First-principles data

the gas-phase dissociative electron attachment e⁻ + SbMe2(NEtMe) → SbMe(NEtMe)⁻ + CH3 by ωB97M-V//ωB97X-D3(BJ) (remark: not checked against measurements) → 0 K thermochemical threshold energy 1.52 eV
amorphous In-Ga oxide (In:Ga = 2:1), In atom (bonded to 6 O; 3.73 Å from the defect) at an O vacancy (charge 0; the missing O was bonded to 1 In and 2 Ga; nearest metals In at 1.8 Å, Ga at 1.8 Å, Ga at 2.7 Å, Ga at 3.0 Å and In at 3.6 Å) by r2SCAN (remark: such values missed their lab check, which had only other elements; a learned potential made the glass; the structure isn't a minimum in HSE06; it may ionize in a larger cell) → ¹¹⁵In NQCC (C_Q) -121 MHz, EFG asymmetry parameter η 0.33
subsurface N interstitial in CoSi(100) (Co/Si termination), 1.3 × 10¹⁴ N atoms/cm², most stable position down to a depth of 2.15 Å by rev-vdW-DF2 → maximum displacement of the host atoms 0.55 angstrom, E_strain(host) 1.21 eV
second transition state for cleavage of the Si-N bond in the silicon nitride cluster model Si(OH)3-NH2 by aqueous HF2⁻, no further explicit waters, etchant at 1 mol/L, associative path; at this point: H transfer by B3LYP-D4/C-PCM → internuclear distance of the scissile Si–N bond to the leaving group 1.743 angstrom, magnitude of the imaginary wavenumber 538 cm⁻¹
a single Nb adatom at a close-packed step of Au(100) by transition-state theory on r2SCAN+rVV10 (remark: this method missed its lab check on barriers; a lower site may have been missed; the adatom is metastable, as it's lower once it enters or rearranges the surface; the prefactor is assumed, and may be tenfold off) → Γ_edge per path for hops along the step foot at 25 °C 48000 s⁻¹, Γ_edge per path for hops along the step foot at 100 °C 2.6e+06 s⁻¹, Γ_edge per path for hops along the step foot at 250 °C 2.6e+08 s⁻¹, Γ_edge per path for hops along the step foot at 400 °C 3.6e+09 s⁻¹
amorphous HfO2 surface with 6.7 OH groups per nm², gain peak (mostly the bend of OH bonded to two Hf) in the infrared difference spectrum (after less before, reacting groups only, field normal to the surface, 20 cm-1 line width) of the step O-HfCl3* + H2O → O-HfCl2(OH)* + HCl (earlier: HfCl4 binds at O-H and loses Cl as HCl), 1.2 nm² per periodic cell by r2SCAN+rVV10 (remark: not checked against measurements; one small patch, and a learned potential made the glass; the product may have lower forms) → infrared intensity per cell of a single line as high as the gain peak 3.1 km/mol
ordered Hf0.5Zr0.5O2 (Pc, no. 7), aluminum incorporated on the zirconium sublattice neighboring nitrogen incorporated on the oxygen sublattice, polar orthorhombic phase, Hf and Zr in alternate (001) planes, charge +3, spin 1/2, on the O site with 1 Hf and 2 Zr at a mean 2.11 Å, about C1 symmetry, nucleus: Hf with 7 O at 2.06 to 2.30 Å, 3.1 Å from the atom with the most spin by DD-PBE0 on HSE06 geometries (remark: the isotropic part lacks core polarization) → isotropic component of the ¹⁷⁷Hf hyperfine tensor 20.2 MHz, ¹⁷⁷Hf anisotropic hyperfine parameter b (A∥ = a + 2b) 2.88 MHz
gas-phase reaction MoO2Br2 + SiCl(OSiH3)3 → MoO(OSi(OSiH3)3)Br2Cl, second reactant: a molecular model of a chloride; surface modeled: silica by transition-state theory with Eckart tunneling on PW6B95-D3(BJ)//ωB97X-D3(BJ) (remark: not checked against measurements; another of the model's groups binds in the highest saddle, which may lie too low) → common logarithm of the high-pressure limiting rate coefficient in cm³ molecule⁻¹ s⁻¹ at 100 °C -26.3, common logarithm of the high-pressure limiting rate coefficient in cm³ molecule⁻¹ s⁻¹ at 200 °C -24.5, common logarithm of the high-pressure limiting rate coefficient in cm³ molecule⁻¹ s⁻¹ at 300 °C -23.2, common logarithm of the high-pressure limiting rate coefficient in cm³ molecule⁻¹ s⁻¹ at 400 °C -22.3
bare Al(111), ordered monolayer of the thiol C8H18S (R-SH → RS* + ½ H2, R = octyl), 4.84 molecules per nm², 1 per cell by BEEF-vdW on rev-vdW-DF2 geometries (remark: not checked against measurements; a thicker slab binds a little more weakly) → ΔE_rxn per molecule (vs uncoated surface + gas, negative if favourable) -1.39 eV
the gas-phase dissociation PdF(hfac) → PdF + hfac, hfac: hexafluoroacetylacetonato by ωB97M-V//ωB97X-D3(BJ) (remark: not checked against measurements) → bond dissociation energy at 0 K 2.64 eV
(001)Si/SiO2 structure, added S atom (bonded to 1 Si at 2.05 Å; 0.6 Å into the amorphous SiO2 from the interface) at a Si dangling bond (backed by three Si, a model of the Pb1 centre) with added S (charge -1; at the interface) in a stack by HSE06 ΔSCF (remark: atoms' shifts narrowly missed their lab check; one small model of the interface) → S 2p3/2 BE (vs. Si VBM, calibrated to one measured peak) 158.78 eV
antipolar Pbca phase of Hf0.25Zr0.75O2 with Gd substituted on 12.5% of the cation sites and 3.12% of the O sites vacant for charge compensation, fully relaxed, single Zr21Hf7Gd4O62 SQS by HSE06 on r2SCAN+rVV10 geometries (remark: not checked against measurements; 4f levels left out) → calculated E_g (counting any defect levels) 5.25 eV